Simulation summary

Task: estimate the r2SCAN+rVV10 result for trigonal TlCaScBr6 (P-31c).
Answer: E_form -1.8 eV per atom

Q: What does r2SCAN+rVV10 give for Ba4PdTeI2 (P2/m)?
A: The E_form is -1.5 eV per atom.

Task: estimate the DFT (r2SCAN) result for tetragonal MnFe (P4/mmm).
Answer: E_form 0.1 eV per atom

Task: estimate the DFT (r2SCAN) result for orthorhombic Sr2MgZrS5 (Cmc2_1).
Answer: E_form -2.0 eV per atom